According to PBEsol on r2SCAN+rVV10 geometries, a short-circuited TiN(111)/ZrO₂(001)/TiN(111) capacitor with a polar Pca2_1 film and Ti-terminated electrodes (8 cation planes thick, rock-salt TiN strained to fit the film, abrupt single-domain model, polarization counted from cubic fluorite, with 1 O added for each outermost cation at its top interface) (remark: not checked against measurements; such voltages were far off in lab checks, mostly with the wrong sign) has a built-in voltage (ΦBn,top − ΦBn,bottom)/q at D = 0 of 0.44 V.

According to LDA on r2SCAN+rVV10 geometries, a short-circuited metal-insulator-metal stack (metal: Mo(110), insulator: wurtzite Al₀.₆₇Sc₀.₃₃N(0001)) (8 cation planes thick, ordered alloy with zigzag chains of the rarer cation, bcc Mo strained to fit the film, single domain, with In in place of all the outermost cations at its top interface) (remark: not checked against measurements; an interface reacted; such voltages were far off in lab checks, mostly with the wrong sign) has a built-in voltage (ΦBn,top − ΦBn,bottom)/q at D = 0 of 0.15 V.

At the RPBE on r2SCAN+rVV10 geometries level, a shorted capacitor of polar (Pca21) Hf0.5Zr0.5O2 (001) between Mo(110) electrodes (8 cation planes thick, ordered alloy, bcc Mo strained to fit the film, abrupt single-domain model, polarization counted from cubic fluorite, with Ta in place of all the outermost cations and 1/2 O added for each outermost cation at its top interface) (remark: not checked against measurements; such voltages were far off in lab checks, mostly with the wrong sign) shows a built-in voltage (ΦBn,top − ΦBn,bottom)/q at D = 0 of 0.21 V.

According to RPBE on r2SCAN+rVV10 geometries, a short-circuited TaN(111)/Hf₀.₅Zr₀.₅O₂(001)/TaN(111) capacitor with a polar Pca2_1 film and Ta-terminated electrodes (8 cation planes thick, ordered alloy, rock-salt TaN strained to fit the film, abrupt single-domain model, polarization counted from cubic fluorite, with 1/2 N added for each outermost cation at its top interface) (remark: not checked against measurements; an electrode reconstructed; such voltages were far off in lab checks, mostly with the wrong sign) has a built-in voltage (ΦBn,top − ΦBn,bottom)/q at D = 0 of -0.41 V.